Computed values

Al segregant at the Ta-terminated Mo(110)/WC-type TaN(0001) coincidence interface, one solute per 1.05 nm² of interface, lattice-matched at 15:14 surface cells with a 0.4° twist, mismatch strain of 1.4% and -0.7% taken up by TaN
functional: r²SCAN
remark: this method missed its lab check; an idealized interface, with no sites tried inside the TaN; the host has moments that may be an artifact
Rice-Wang ΔW_sep per solute, solute retained on the cleaved Mo surface (< 0 embrittling): -0.62 eV
change in ideal work of separation per area, solute remaining on the Mo surface: -0.09 J m⁻²

bare InP(110), surface P atom (bonded to 3 In, and to F of the adsorbate; 0.4 Å below the adsorbate-free surface's top heavy atom) beside reacted F2 (split into F (on P) and F (on In)), coverage 0.68 per nm²
functional: r2SCAN ΔSCF on r2SCAN+rVV10 geometries
remark: its lab check passed, but had no case like this; other products may be lower
P 2p3/2 XPS peak position on a binding-energy scale zeroed at the adsorbate-free surface's vacuum level and calibrated with one measured line: 135.30 eV
P 2p3/2 chemical shift referenced to the substrate's own P 2p3/2 line: 1.98 eV
P 2p3/2 BE shift from the substrate line (initial-state part only): 1.54 eV
final-state contribution to the P 2p3/2 core-level shift relative to the substrate peak: 0.44 eV

amorphous In-Ga oxide (In:Ga = 3:1), In atom (bonded to 5 O at 2.06 to 2.33 Å), defect-free, quenched sample 4
functional: r2SCAN with semicore states
remark: such values missed their lab check, which had only other elements; a learned potential made the glass
¹¹⁵In quadrupolar coupling constant C_Q: 438 MHz

Mo adatom on freestanding perfect graphene, biaxially stretched by 2%
functional: rev-vdW-DF2 on r2SCAN+rVV10 geometries
remark: not checked against measurements; assumes that the spin changes freely
trans-sheet penetration energy barrier measured from the as-landed position: 5.57 eV